Computed values

Within DFT (LDA), Cs2Zn2AsP (P-6m2) is found to have a calculated band gap of 0.23 eV.